Simulation summary

rhombohedral LaAlO₃, Cu(Al), charge-state-specific ground-state geometry by DD-r2SCAN (remark: rough, as the host's stress is far from linear; not checked against measurements) → shift per unit pressure of the (0/-1) defect level measured from the valence band edge, E_T − E_V 32 meV/GPa, pressure coefficient of the energy separation from the (0/-1) level up to the CBM -41 meV/GPa
alpha-quartz SiO2 [P3221], interstitial Si, in its lowest form at each charge by DFT-r2SCAN (remark: a doubtful state; depends on the cell's size; not checked against measurements) → shift per unit pressure of the (+2/+1) defect level measured from the valence band edge, E_T − E_V 119 meV/GPa, pressure coefficient of the energy separation from the (+2/+1) level up to the CBM -26 meV/GPa